Simulation summary

Task: estimate the DFT-HSE06 result for interstitial H paired with a Se-for-S substitution in 2H-molybdenum disulfide (P6_3/mmc) (2H polytype, at the measured lattice, charge 0, C1 symmetry).
Answer: bond length r(H–S) in the defect centre 1.383 Å